Ag3Pb (Fm-3m) | r2SCAN meta-GGA | theoretical density 10.94 g/cc | average nearest-neighbor distance ⟨d_NN⟩ 2.969 Å | unit-cell edge length a 6.856 Å | average distance from Pb to its 8 nearest neighbors 2.969 Å | average distance from Ag to its 8 nearest neighbors 2.969 Å
Cs2GeF6 (Fm-3m, cubic) | DFT (PBE) | theoretical density 3.885 g/cc | average nearest-neighbor distance ⟨d_NN⟩ 2.160 Å | unit-cell edge length a 9.179 Å | average distance from Cs to its 12 nearest neighbors 3.277 Å; vs observed: density 4.1 g/cm³ (I1_1), a = 8.99 Å (K2PtCl6 type)
WAsBr (Pm, monoclinic) | r²SCAN+D3(BJ) | theoretical density 8.841 g/cc | average nearest-neighbor distance ⟨d_NN⟩ 2.565 Å | unit-cell edge length a 6.144 Å | b lattice parameter 3.278 Å | length of lattice vector c 12.64 Å | conventional-cell β 92.50 degrees
GaInSeS (P3m1, trigonal) | PBE+D3(BJ) | theoretical density 4.847 g/cc | average nearest-neighbor distance ⟨d_NN⟩ 2.509 Å | unit-cell edge length a 3.810 Å | length of lattice vector c 16.11 Å | average distance from In to its 4 nearest neighbors 2.577 Å | average distance from Ga to its 4 nearest neighbors 2.495 Å
Al3InN4 (Cmmm) | DFT (PBE) | theoretical density 5.411 g/cc | average nearest-neighbor distance ⟨d_NN⟩ 2.083 Å | unit-cell edge length a 6.038 Å | b lattice parameter 8.520 Å | length of lattice vector c 3.004 Å | average distance from Al to its 6 nearest neighbors 2.100 Å
Cd8Se4Te3S (R3m, rhombohedral) | DFT (PBE) | theoretical density 5.353 g/cc | average nearest-neighbor distance ⟨d_NN⟩ 2.688 Å | unit-cell edge length a 8.945 Å | length of lattice vector c 21.89 Å | average distance from Te to its 4 nearest neighbors 2.822 Å | average distance from S to its 4 nearest neighbors 2.621 Å
L12 NiFe3 (Pm-3m, cubic) | DFT (PBEsol) | theoretical density 8.889 g/cc | average nearest-neighbor distance ⟨d_NN⟩ 2.463 Å | unit-cell edge length a 3.483 Å | average distance from Ni to its 12 nearest neighbors 2.463 Å | average distance from Fe to its 12 nearest neighbors 2.463 Å
W2Nb2S6TeSe (Pm, monoclinic) | PBE+D3(BJ) | theoretical density 6.881 g/cc | average nearest-neighbor distance ⟨d_NN⟩ 2.453 Å | unit-cell edge length a 5.689 Å | b lattice parameter 3.290 Å | length of lattice vector c 12.28 Å | conventional-cell β 90.11 degrees
sodium tantalum oxide (NaTaO3) (R3c, rhombohedral) | DFT (PBEsol) | theoretical density 7.039 g/cc | average nearest-neighbor distance ⟨d_NN⟩ 2.050 Å | unit-cell edge length a 5.499 Å | length of lattice vector c 13.62 Å | average distance from Ta to its 6 nearest neighbors 1.982 Å; vs observed: NaTaO3 (perovskite type, Pnma): density 7.119 g/cm³ (X-ray cell volume)
InGa2AlSb4 (Ima2) | DFT-LDA | theoretical density 5.413 g/cc | average nearest-neighbor distance ⟨d_NN⟩ 2.657 Å | unit-cell edge length a 8.739 Å | b lattice parameter 8.743 Å | length of lattice vector c 12.34 Å | average distance from Ga to its 4 nearest neighbors 2.643 Å
In2GaAlO6 (R3) | DFT (PBEsol) | theoretical density 6.587 g/cc | average nearest-neighbor distance ⟨d_NN⟩ 1.958 Å | unit-cell edge length a 5.209 Å | length of lattice vector c 13.59 Å | average distance from Ga to its 6 nearest neighbors 2.021 Å | average distance from In to its 6 nearest neighbors 2.188 Å
GaB2Al3N6 (P31m, trigonal) | DFT (PBEsol) | theoretical density 3.972 g/cc | average nearest-neighbor distance ⟨d_NN⟩ 1.705 Å | unit-cell edge length a 5.094 Å | length of lattice vector c 4.769 Å | average distance from Ga to its 4 nearest neighbors 2.010 Å | average distance from B to its 4 nearest neighbors 1.642 Å
Ca6As2I2ClBr3 (P-4m2, tetragonal) | DFT (PBEsol) | theoretical density 3.659 g/cc | average nearest-neighbor distance ⟨d_NN⟩ 2.926 Å | unit-cell edge length a 5.891 Å | length of lattice vector c 12.02 Å | average distance from Cl to its 4 nearest neighbors 2.947 Å | average distance from I to its 4 nearest neighbors 3.028 Å
L12 Ni3Cu | DFT (PBE) | theoretical density 8.943 g/cc | average nearest-neighbor distance ⟨d_NN⟩ 2.506 Å | unit-cell edge length a 3.543 Å | average distance from Ni to its 12 nearest neighbors 2.506 Å | average distance from Cu to its 12 nearest neighbors 2.506 Å
Hf3Si3N8 (Pm, monoclinic) | DFT (PBEsol) | theoretical density 6.533 g/cc | average nearest-neighbor distance ⟨d_NN⟩ 1.819 Å | unit-cell edge length a 8.089 Å | b lattice parameter 3.145 Å | length of lattice vector c 8.158 Å | conventional-cell β 116.3 degrees
titanium niobium carbide (Ti2NbC3) (Immm, orthorhombic) | DFT (PBEsol) | theoretical density 6.042 g/cc | average nearest-neighbor distance ⟨d_NN⟩ 2.157 Å | unit-cell edge length a 3.078 Å | b lattice parameter 4.348 Å | length of lattice vector c 9.229 Å | average distance from Ti to its 6 nearest neighbors 2.168 Å